Computed values

C8H8Br2CdN2S2 (space group P-1); r2SCAN+rVV10; average QTAIM charge of N -1.30 e; average QTAIM charge of H 0.08 e; average QTAIM charge of Cd 1.16 e; average QTAIM charge of C 0.17 e; average QTAIM charge of S 0.33 e; average QTAIM charge of Br -0.63 e
Al2 Mo1 Ti8 (space group C2/m); r2SCAN; average QTAIM charge of Ti 0.56 e; average QTAIM charge of Mo -2.12 e; average QTAIM charge of Al -1.18 e
B1 H1 K2 O2 (space group Cmc21); r2SCAN; average QTAIM charge of K 0.85 e; average QTAIM charge of H -0.71 e; average QTAIM charge of B 2.24 e; average QTAIM charge of O -1.61 e
Ti4Pd5Zn (space group P4/mmm); r2SCAN; average QTAIM charge of Ti 1.28 e; average QTAIM charge of Pd -1.10 e; average QTAIM charge of Zn 0.40 e